Crystal	Symmetry	Functional	Formation energy [eV per atom]
ordered Mg0.2Hg0.4Cd0.4Se	I-4m2	r²SCAN+rVV10	-0.67